Formula, Case, Functional, Remark, (1-/1+) thermodynamic transition level above the valence band edge [eV], (1-/1+) thermodynamic transition level below the conduction band edge [eV]
orthorhombic PbZrO₃, "aluminum substitutional on lead, 4h lattice site, first shell of 8 O atoms, mean neighbour separation 2.73 Å", DD-RSH-CAM, a lower state may be missing; this method missed its lab check, 4.06, 0.31